Calculations on the (110) surface plane of Mn₂ZnAl [P4/mmm] (thickness t = 3.8 Å) with PBE (remark: doubtful: it includes the strain energy of another functional's geometry) yield a surface energy of 1.94 J/m². Calculations on SrPbZrTiO₆ [P4mm] with PBEsol yield a theoretical band gap of 1.80 eV. Calculations on the (100) surface plane of Nb₂AlN₃ [C2/m] (thickness t = 14.0 Å) with PBEsol yield a mean distance to the nearest neighbour of 2.038 Å, a distance between the film's outermost nuclei of 12.34 Å and a shortest distance between two atoms of 1.954 Å. With r²SCAN+rVV10, we obtain for ScTaGa₂As₂ [F222] a density of states within about 0.4 eV of the Fermi level of 0.389 states/eV per atom.